DFT results

At the GGA-PBEsol level, a 3-atom Pd cluster on β-Si3N4(10-10) with 4.5 NH2 and 4.5 NH per nm² (lowest-energy isomer identified, without surface reaction) (remark: the same calculation in r2SCAN+rVV10 missed its lab check; may include a change of the surface itself) shows an energy gain per atom on clustering of isolated adatoms (positive if clustering is favorable) of 0.36 eV, a binding energy of one atom to the rest of the adsorbed cluster, relative to an isolated adatom (positive if bound) of 0.76 eV, an E/atom above the bulk metal of 2.00 eV and an energy released per atom on forming the adsorbed cluster from free gas-phase atoms (positive if exothermic) of 2.44 eV. According to rev-vdW-DF2, an ordered monolayer of the amine C12H27N (R-NH2 → RNH2*, R = dodecyl) on unmodified niobium (110) (remark: not checked against measurements; a small difference, which magnifies errors) has a ΔE_rxn per additional molecule for a coverage change from 3.72 to 4.34 nm⁻² (exothermic if negative) of -1.5 eV and a ΔE_rxn per additional molecule for a coverage change from 4.34 to 5.21 nm⁻² (exothermic if negative) of -1.6 eV. At the LDA on r2SCAN+rVV10 geometries level, a free-standing β-Ga2O3 (100) slab (C2/m phase) with 6 cation layers (indexed on a 12.2 × 3.0 × 5.8 Å cell, 2×1 cell, bare, doped with 1 Sn for Ga and 1 N for O per 35 Å² cell, dopants in the second cation layer) (remark: not checked against measurements) shows a solution energy (taking up rutile SnO2 and NH3 and giving off β-Ga2O3 and H2O) of 1.694 eV per Sn and a doping-induced change in the vacuum level difference (dopant-side surface minus opposite surface) of -0.20 eV. According to rev-vdW-DF2, HCOO adsorbed on Ru(0001) with an O precoverage of 5.9 nm⁻² (1.02 nm² of surface per periodic cell) has a shortest O-Ru distance (adsorbate O, surface Ru) of 2.10 angstrom, an intra-adsorbate O–C bond length of 1.27 angstrom and an intra-adsorbate C–H bond length of 1.10 angstrom. At the r2SCAN meta-GGA level, Zn diffusion by exchange with a vacancy in hexagonal Pd2Si (space group P-62m, No. 189) (replacing palladium, with a palladium-site vacancy as its partner) shows a Bader charge on Zn in the most stable configuration of 0.53 e, a magnetic moment of Zn in the lowest-energy state of 0 Bohr magnetons, a defect-induced volume change upon relaxation, lowest-energy state of -1.4 Å³, a shortest Zn–Pd interatomic distance in the most stable configuration of 2.65 angstrom and a shortest Zn–Si interatomic distance in the most stable configuration of 2.67 angstrom. At the HSE06 hybrid DFT level, a C vacancy next to an interstitial H atom in 4H-SiC (at the k site of the C sublattice, magnetization 1 μB (charge state +2) and 0 μB (charge state +1), metastable geometry in charge state +2) (remark: one charge is never the lowest (negative U); such energies were too low in their lab check) shows a vertical photoluminescence energy for electron capture at charge +2 of 1.65 eV and a vertical hole photoionization energy of the defect in charge state +2 of 1.49 eV. At the RPBE//r2SCAN+rVV10 level, initially bare rutile TiO2(110), after replacing 5.2 O per nm² by S (simulation cell with a 1.15 nm² cross-section parallel to the surface) (remark: sensitive to the slab's thickness) shows a vacuum-level shift ΔE_vac from the unmodified surface, with the slab-interior potential as reference of 0.52 eV. At the r2SCAN with semicore states level, an O atom (bonded to 2 In and 2 Ga at 1.90 to 2.28 Å) in indium gallium oxide (amorphous, 2 In per 1 Ga) (quenched, defect-free, sample ID 8) (remark: such values missed their lab check; a learned potential made the glass) shows a C_Q (e²qQ/h) of ¹⁷O of -3.61 MHz.